Within DD-PBE0 on HSE06 geometries, interstitial Re in diamond cubic Si [Fd-3m] (charge -1, spin 1, about Td symmetry, nucleus: Si with 4 Si at 2.35 to 2.36 Å, 4.49 Å from the atom with the most spin, mean of 12 alike) (remark: sensitive to the k-mesh; the isotropic part lacks core polarization) is found to have an isotropic hyperfine interaction with the ²⁹Si nucleus of -11.4 MHz and an anisotropic ²⁹Si hyperfine constant b (A∥ = a + 2b) of -0.19 MHz.